According to GLLB-SC, chalcopyrite silver aluminum sulfide [#122] (+4.5% shear strain between [110] and [001]) (remark: doubtful) has a hole effective mass (harmonic mean over directions) of 0.956 m0. At the LAK level, post-perovskite MgGeO3 [Cmcm] (+1% biaxial strain in the (001) plane) (remark: doubtful) shows a hole effective mass (harmonic mean over directions) of 1.603 m0. At the r²SCAN+rVV10 level, IrTeF [#156] shows a hole effective mass (harmonic mean over directions) of 0.379 m0. At the r²SCAN level, ZnTe [P6422] (at 6 GPa) shows a hole effective mass (harmonic mean over directions) of 0.316 m0. When ZnTe (zincblende, F-43m) at ambient pressure is measured, the hole mass is 0.6 m_e. At the GLLB-SC level, a 2D sheet of MoWO6 shows a hole effective mass (harmonic mean over directions) of 1.367 m0. According to r²SCAN, AlGa5P3As3 [#156] has a hole effective mass (harmonic mean over directions) of 0.213 m0. According to GGA-PBEsol, RbK4CuSb2 [R-3m] has a hole effective mass (harmonic mean over directions) of 0.848 m0, a Voigt–Reuss–Hill shear modulus of 5.53 GPa, a Hill Young's modulus EH of 14.98 GPa, a single-crystal elastic constant C11 of 33.26 GPa and a single-crystal elastic constant C12 of 12.48 GPa. According to r²SCAN, NaGeBiTe3 [#156] (-1% uniaxial strain along [0001]) has a hole effective mass (harmonic mean over directions) of 0.470 m0, a total energy per atom referenced to zero strain of 0.415 meV/atom and an axial stress under uniaxial loading (tensile positive) of -0.418 GPa.